Computed values

triclinic BaBiCuF₇ (barium bismuth copper fluoride) in #2; r2SCAN meta-GGA (remark: the magnetic order is undecided); largest atomic moment 0.77 μB; magnetisation 0.08 T; lead of parallel spins over the best other order 0.0 meV per magnetic atom
tetragonal KBa₄Bi₃O (potassium barium bismuth oxide) in #140; r2SCAN+rVV10; shear modulus 18 GPa; Young's modulus 44 GPa
tetragonal CuCd₄O₅ (copper cadmium oxide) in #87; r2SCAN+U; largest atomic moment 0.69 μB; magnetisation 0.00 T; lead of parallel spins over the best other order -2 meV per magnetic atom
monoclinic Mg₃N₅PSi in #14; r2SCAN+rVV10; volume 10.7 Å³ per atom
rhombohedral CrHfTiO₇ (chromium hafnium titanium oxide) in #148; r2SCAN+rVV10; energy of formation -2.82 eV per atom
tetragonal Mn₅BeB₂ (manganese beryllium boride) in #140, (101) surface plane; r2SCAN meta-GGA; work function 4.19 eV
HgSnAs2 in Pmma; r2SCAN meta-GGA; volume 28.8 Å³ per atom
NiSi9 in R-3m; r2SCAN meta-GGA; density 2.81 g/cm³; energy above competing phases 25 meV/atom; cohesive energy 4.75 eV/atom; states at Fermi level 0.13 per eV per atom
monoclinic Y₂MgO₄ (yttrium magnesium oxide) in #14; r2SCAN meta-GGA; net moment 0.00 μB per atom
monoclinic ordered Sn₀.₅Ge₀.₅Sb in #8, no spin; r2SCAN+rVV10; density 5.92 g/cm³; cohesive energy 3.25 eV/atom
monoclinic LaMgNiN₃ (lanthanum magnesium nickel nitride) in #11; r2SCAN meta-GGA; volume 15.4 Å³ per atom
monoclinic ThCl₄ (thorium chloride) in #14, no spin; r2SCAN+U+rVV10; energy of formation -2.48 eV per atom [measured: ThCl4 (I41/amd): formation enthalpy = -285 kcal/mol (298 K)]